First-principles data

Crystal; Case; Functional; Remark; ΔBE(Zn 2p3/2) vs. the substrate peak [eV]
hydroxyl-covered wurtzite-type ZnO(0001) bearing 5.6 bridge-bonded OH groups per square nanometer; "surface Zn atom (bonded to 3 O, and to N of the adsorbate; 1.3 Å below the adsorbate-free surface's top heavy atom) beside reacted trisilylamine (split into H8NSi3 (on O and Zn) and H (on Zn)), 0.92 nm⁻² coverage"; PBEsol ΔSCF on r²SCAN+rVV10 geometries; "its lab check passed, but had no case like this; the slab has an unscreened polarization field; the slab's own field lowers the top's lines by roughly 0.2 eV against the substrate's; other products may be lower"; 0.37